Simulation summary

Formula	Symmetry	System	Functional	Remark	Result
Sc3Ir2Co	P-3m1	Zr substituting for Sc (next to 1 Co and 7 Ir), 16.7% Zr	MN15-L	-	density of states N(E) averaged over approximately EF ± 0.4 eV 0.288 states/eV per atom; net spin magnetisation per cell 1.315 μ_B; maximum site-projected spin moment 1.690 μ_B
ZrScP2(110) surface	P4/mmm	film thickness 7.9 Å	HSE12s	-	density of states N(E) averaged over approximately EF ± 0.2 eV 0.216 states/eV per atom
Cs2SrZn2S4	C2/m	-	HSE06	doubtful: it includes the strain energy of another functional's geometry	ΔHf -1.38 eV atom⁻¹
AgCs5Br4(110) surface	I4/mmm	film thickness 7.2 Å	PBEsol+D3	-	electron affinity (EA) 0.97 eV
MoTiS2Se2	Pm	neutral Ti-on-Mo antisite (Ti_Mo) (next to 5 S and 1 Se), cell size N_atoms = 24	r²SCAN	doubtful: the average over energy may be far from the value at the Fermi level itself, and can even change the other way	density of states N(E) averaged over approximately EF ± 0.4 eV 0.345 states/eV per atom
BiBa2(100) surface	I4/mmm	film thickness 10.4 Å	PBEsol	-	specific surface energy 0.40 J m⁻²
Rh3Ru3Ta2	Pm	-	SOGGA	-	calculated energy band gap 0.00 eV
ordered In0.25Ga0.75P0.25As0.75	Amm2	Ge-on-Ga substitution (Ge_Ga) (next to 2 As and 2 P), 1/12 substitution	PBEsol	-	calculated gap between the highest occupied and lowest unoccupied levels 0.000 eV